1. SrMg4Zn in Pmma: r²SCAN (remark: metallic, and in good metals electrons carry most of the heat) bulk-to-shear modulus ratio 1.88, longitudinal wave velocity 4.61 km s⁻¹, transverse acoustic velocity 2.57 km s⁻¹, mean sound velocity v$_m$ 2.86 km s⁻¹, characteristic Debye temperature Θ 290 K, minimum lattice contribution to the thermal conductivity 0.63 W/mK